orthorhombic gallium monoxide [Imm2, No. 44], (110) facet, outermost layer O, subsurface Ga by r²SCAN -> tensile surface stress averaged over directions -0.3 N/m
hexagonal SmMgPd [P$\bar{6}$2m, No. 189], (10$\bar{1}$0) facet, outermost layer Sm, subsurface Pd by r²SCAN -> tensile surface stress averaged over directions 0.4 N/m